CsRbGdLuO4 (Pmma) was studied in r2SCAN+rVV10, where its highest magnetic moment on any atom equals 6.86 Bohr magnetons, its spontaneous magnetization equals 0.00 T and its energy gain of the FM state over the most stable alternative spin configuration equals -2 meV per magnetic atom.
rhombohedral ordered Ca$_{3}$Zr$_{3.5}$Ti$_{0.5}$B$_{7}$O$_{21}$ (R$\bar{3}$) was studied in DFT (r2SCAN) (remark: the magnetic order is undecided), where its highest magnetic moment on any atom equals 1.44 Bohr magnetons, its spontaneous magnetization equals 0.03 T and its energy gain of the FM state over the most stable alternative spin configuration equals 0.0 meV per magnetic atom.